Cd₃I₄Cl₂ in Pmmn, orthorhombic by r²SCAN+rVV10 (remark: without LO-TO splitting) -> highest optical phonon frequency at Γ 220 1/cm